formula  theory  energy referenced to the starting point [eV]
Si: silicon with 1 F and 1 Sn added, and 3 Si removed, in charge state −1, structure 44154a  DFT (r2SCAN)  -1.75